Calculations on monoclinic ordered Zn2Ga0.5Al0.5AsSe2 (P2, No. 3) (carriers: holes) with HSE06 with spin-orbit coupling where it matters, averaged at 300 K, over all directions yield a direction-averaged hole mass from HSE06 of 0.64 m0.
With r2SCAN, we obtain for the (21-31) facet of trigonal Ba3Sr4Ge13 (P3, No. 143) a surface energy γ of 0.6 J/m².
With r2SCAN, we obtain for trigonal ordered Ba0.5Sr0.5Mg2N2 (P-3m1, No. 164) a net spin moment of 0.0 Bohr magnetons per atom.
Calculations on triclinic ordered BeGe0.5Si3.5O9 (P1, No. 1) with HSEsol yield a calculated bandgap of 7.1 eV.
Calculations on cubic ordered CsBa0.5Ca0.5H3 (Fm-3m, No. 225) with r2SCAN yield a density ρ of 3.23 g/cm3, an E_compound − E_competing phases of 44 meV atom⁻¹ and a crystal binding energy relative to isolated atoms of 2.41 eV atom⁻¹.
With r2SCAN, we obtain for the (01-18) facet of rhombohedral LaZr3C2N2 (R-3m, No. 166) a ΔE_ads of undissociated NH3 at the r²SCAN level of -0.73 eV.
With r2SCAN, we obtain for Li8Sr8Mg2Ga8Al13SiN31 (P1) a G of 82 GPa and a Young's modulus of 202 GPa.
With r2SCAN, we obtain for the (110) facet of cubic PtCd4 (Im-3m, No. 229) (remark: on (110), O next to Cd, H to Pt) a r²SCAN co-adsorption energy of adjacent H2O fragments of -0.08 eV.
Calculations on monoclinic TlCa2V3O10 (P21/m, No. 11) with HSE06 yield a calculated bandgap of 4.1 eV.
Calculations on the (001) facet of tetragonal W3ReGa (P4/nmm, No. 129) with r2SCAN yield a surface energy γ of 1.6 J/m².
Calculations on the (201) facet of monoclinic BaHfV2O8 (C2/m, No. 12) with r2SCAN yield a surface energy γ of 0.6 J/m².
Calculations on monoclinic Sr3Y8CrF32 (Cm, No. 8) with r2SCAN0 (remark: the magnetic order is undecided) yield a net spin moment of 0.1 Bohr magnetons per atom.
Calculations on the (110) facet of tetragonal MgZnHfO4 (P4122, No. 91) with r2SCAN (remark: may be polar) yield a surface energy γ of 1.8 J/m².
With r2SCAN, we obtain for Nb7VN12 (Pm) a G of 166 GPa and a Young's modulus of 424 GPa.
With r2SCAN, we obtain for the (310) facet of orthorhombic YAgBr2Cl2 (Cmmm, No. 65) a surface energy γ of 0.1 J/m².
With r2SCAN, we obtain for Ti2WC3 (P63/mmc) a net spin moment of 0.0 Bohr magnetons per atom.